DFT results

- bare W(110), C atom (bonded to 3 H and Si, and to W of the surface) of intact adsorbed SiMe3(NHSiMe3), coverage 0.88 per nm²: r²SCAN on r²SCAN+rVV10 geometries (remark: at best metastable, as a reacted form is lower) ground-state QTAIM charge of C -0.87 e, Bader charge on core-ionised C, counting the hole's positive charge -1.49 e, adsorbate Bader electron gain in the core-hole state (overstates charge transfer) 0.49
- reaction Ir(cyclo[CCHCHCHCH])(CO)2* → Ir(CO)2* + cyclo[CCHCHCHCH]* on Si-terminated IrSi(011) (axes b < a < c): r²SCAN+rVV10//rev-vdW-DF2 (remark: this method puts whole depositions too far uphill) ΔEr (each adsorbed species calculated separately) -0.32 eV
- ruthenium monoaluminide (RuAl) (#221), jump of one matrix aluminum atom into an adjacent vacant aluminum site, 2.98 Å hop along (1, 0, 0) in fractional coordinates: DFT-r2SCAN (remark: not checked against measurements; not relaxed in its magnetic state) migration energy Em 2.51 eV
- polar orthorhombic (Pca21) Hf0.5Zr0.5O2 with Ba on 3.12% of the cation sites and compensating vacancies on 1.56% of the O sites, (001) film at -3% biaxial strain, one quasi-random Zr16Hf15BaO63 cell: r²SCAN+rVV10 CN_eff(O) 3.3, mean bond length at O sites 2.112 Å
- oxygen vacancy near the interface between amorphous Al2O3 and ZnO(11-20), 5.3 Å into the amorphous Al2O3 from interface 1, total charge +1, reaction: H in the O vacancy → the vacancy + H on a nearby anion: DFT-r2SCAN (remark: one path at one site in one model; the products have a lower arrangement; not checked against measurements) Ea,rev 1.15 eV, reaction energy, ΔE 1.89 eV
- substitutional F at the O site in amorphous In2O3, O site with In nearest neighbors at 2.12, 2.15, 2.17 and 2.47 Å before doping, EC − EF = 0, energies referred to ½F2 and ½O2: DFT-r2SCAN (remark: a learned potential made the glass; not checked against measurements; one site in one model) formation energy of the defect in the +1 charge state -1.73 eV
- electron-impact dissociative attachment of TiClBr gas forming TiBr and Cl⁻: r²SCAN-D4//ωB97X-D3(BJ) (remark: not checked against measurements) 0 K thermochemical threshold energy 1.41 eV
- amorphous InGaZnO4 of low density (5.24 g/cm³), Zn atom (bonded to 4 O; 3.73 Å from the defect) at interstitial H (charge -1; as a hydroxyl; nearest metals Ga at 2.4 Å, Zn at 2.8 Å, In at 2.9 Å, Ga at 3.0 Å and Ga at 3.2 Å): DFT-r2SCAN (remark: such values missed their lab check; a learned potential made the glass; it may ionize in a larger cell; metals trap two of the electrons, and in HSE06 such forms are almost never as stable as charge +1; includes a lasting rearrangement of the glass) C_Q (e²qQ/h) of ⁶⁷Zn 21.2 MHz, EFG tensor asymmetry 0.73